When a N vacancy defect (Vac_N) in zinc-blende BN (charge +2, spin 1/2, about Td symmetry, nucleus: B with 3 N at 1.49 Å, with the most spin, mean of 4 alike) is calculated with PBEsol on HSE06 geometries, the a_iso(¹¹B) is 11.4 MHz, the dipolar hyperfine coupling T of ¹¹B (A∥ = a_iso + 2T) is 9.59 MHz, the e²qQ/h for ¹¹B is 3.34 MHz and the ∫(ρ↑ − ρ↓) dV over the atom's Voronoi cell is 0.166 electrons.

When B on Si's site next to F on O's site in alpha-quartz SiO2 (P3221) (charge -1, spin 1/2, about C1 symmetry, nucleus: B with 3 O at 1.43 to 1.44 Å and 1 F at 1.48 Å, part of the defect, 3.45 Å from the atom with the most spin) is calculated with r2SCAN on HSE06 geometries (remark: this charge is never the stable one; in a test radical the isotropic part was over 25% off the all-electron value), the a_iso(¹¹B) is 5.53 MHz and the dipolar hyperfine coupling T of ¹¹B (A∥ = a_iso + 2T) is 1.50 MHz.

We ran r2SCAN on HSE06 geometries on a B–H defect pair (B_Si–Hᵢ) in beta-Si₃N₄ (P6₃/m, #176) (charge -1, spin 1/2, about C1 symmetry, nucleus: B with 4 N at 1.60 to 1.62 Å, part of the defect, 2.94 Å from the atom with the most spin) (remark: this charge is never the stable one; in a test radical the isotropic part was over 25% off the all-electron value) and found that its a_iso(¹¹B) is -0.43 MHz and its dipolar hyperfine coupling T of ¹¹B (A∥ = a_iso + 2T) is 0.88 MHz.

When a B–O defect pair (B_C–O_C) in 4H-SiC (P6₃mc, #186) (4H polytype, charge 0, spin 1/2, on the hexagonal site of C and the quasi-cubic site of C, about Cs symmetry, nucleus: B with 4 Si at 1.89 to 1.96 Å, part of the defect, 3.16 Å from the atom with the most spin) is calculated with r2SCAN on HSE06 geometries (remark: in a test radical the isotropic part was over 25% off the all-electron value), the a_iso(¹¹B) is -1.24 MHz and the dipolar hyperfine coupling T of ¹¹B (A∥ = a_iso + 2T) is 0.71 MHz.

When a B–S defect pair (B_Si–S_Si) in Si (charge 0, spin 1/2, about C3v symmetry, nucleus: B with 3 Si at 2.02 Å, part of the defect and with the most spin) is calculated with HSE06 hybrid DFT (remark: probably depends on the cell's size; in a test radical the isotropic part was over 25% off the all-electron value), the a_iso(¹¹B) is 28.2 MHz and the dipolar hyperfine coupling T of ¹¹B (A∥ = a_iso + 2T) is 14.8 MHz.